Computed values

isolated slab with 8 metal-atom layers built from bulk P42/nmc ZrO2 in the (112) orientation, Miller indices referred to a 3.6 × 3.6 × 5.2 Å cell, 4 H2O adsorbed per 37 Å² surface cell on each side / r2SCAN+rVV10 (remark: not checked against measurements) / relative energy of the parent bulk polymorph, referenced to bulk monoclinic P21/c 60.9 meV per cation
cubic HfO2 (111) slab model (space group P-43m, 3 cation layers, no substrate), no adsorbates, symmetry imposed / HSE06 on r2SCAN+rVV10 geometries (remark: not checked against measurements) / relative energy of the parent bulk polymorph, referenced to bulk monoclinic P21/c 183.9 meV per cation
a free-standing (001) film of 6 cation layers cut from tetragonal (P42/nmc) Hf0.5Zr0.5O2, indexed on a 3.6 × 3.6 × 5.2 Å cell, Hf and Zr in alternate planes, with 1 H2O taken up on each face per 26 Å² cell / r2SCAN on r2SCAN+rVV10 geometries (remark: not checked against measurements) / relative energy of the parent bulk polymorph, referenced to bulk monoclinic P21/c 113.7 meV per cation